DFT-LDA run on NiAgCu2 (P-3m1), (10-10) surface, 9.2 Å film finished: density of electronic states g(E) within roughly 0.2 eV on either side of the Fermi level = 0.646 states/eV per atom
DFT-LDA run on cubic AcH₂ (actinium dihydride) (Fm3̄m), (111) facet, thickness t = 16.9 Å finished: density of electronic states g(E) within roughly 0.2 eV on either side of the Fermi level = 0.263 states/eV per atom
WC+SOC run on In₄Li₅, (0001)-oriented film, approximately 9 Å thick, {111} in cubic notation, with zinc replacing the outermost lithium (remark: doubtful) finished: density of electronic states g(E) within roughly 0.2 eV on either side of the Fermi level = 0.320 states/eV per atom
DFT-LDA run on hexagonal niobium disilicide(0001), thickness t = 10.9 Å finished: density of electronic states g(E) within roughly 0.2 eV on either side of the Fermi level = 0.776 states/eV per atom
DFT (PBEsol) run on orthorhombic ordered Ta₀.₅Nb₀.₅WMo (Amm2) finished: density of electronic states g(E) within roughly 0.2 eV on either side of the Fermi level = 0.480 states/eV per atom
DFT (r2SCAN) run on ZrBr (R-3m), sheet, 2 layers (remark: doubtful) finished: density of electronic states g(E) within roughly 0.2 eV on either side of the Fermi level = 0.170 states/eV per atom
DFT (PBE) run on hexagonal Nb₂BP(112̄0) (P6₃/mmc), thickness t = 8.4 Å finished: density of electronic states g(E) within roughly 0.2 eV on either side of the Fermi level = 0.593 states/eV per atom
DFT (PBE) run on tetragonal NbTaN(100) (P4/nmm), thickness t = 6.2 Å finished: density of electronic states g(E) within roughly 0.2 eV on either side of the Fermi level = 0.792 states/eV per atom
DFT-LDA run on trigonal AlNbN₂(112̄0) (P3̄m1), thickness t = 5.8 Å finished: density of electronic states g(E) within roughly 0.2 eV on either side of the Fermi level = 0.287 states/eV per atom
rVV10 run on rock-salt lanthanum monotelluride(110), thickness t = 6.8 Å (remark: doubtful) finished: density of electronic states g(E) within roughly 0.2 eV on either side of the Fermi level = 0.779 states/eV per atom
DFT (PBE) run on TiSi, (010) film, about 8 Å thick, with Ta for the outermost Ti finished: density of electronic states g(E) within roughly 0.2 eV on either side of the Fermi level = 0.664 states/eV per atom
DFT (PBE) run on La3Sn (Pm-3m), (111) surface, 11.7 Å film finished: density of electronic states g(E) within roughly 0.2 eV on either side of the Fermi level = 1.420 states/eV per atom
DFT (PBE) run on C54-titanium disilicide(010), thickness t = 6.1 Å finished: density of electronic states g(E) within roughly 0.2 eV on either side of the Fermi level = 0.606 states/eV per atom
MS2 run on face-centered cubic elemental barium finished: density of electronic states g(E) within roughly 0.2 eV on either side of the Fermi level = 1.615 states/eV per atom, ⟨vF⟩ = 2.309 10⁵ m/s
optB86b-vdW run on NiSe (P4/nmm), sheet, 1 layer (remark: doubtful) finished: density of electronic states g(E) within roughly 0.2 eV on either side of the Fermi level = 1.910 states/eV per atom
DFT (PBE) run on orthorhombic Zr₂HfCN₂(001) (Immm), thickness t = 19.6 Å finished: density of electronic states g(E) within roughly 0.2 eV on either side of the Fermi level = 0.312 states/eV per atom